First-principles data

Cd<sub>2</sub>MgTe<sub>4</sub>Zn in P3m1; PBEsol (remark: without LO-TO splitting); highest-frequency Γ mode without LO–TO splitting 266 cm^-1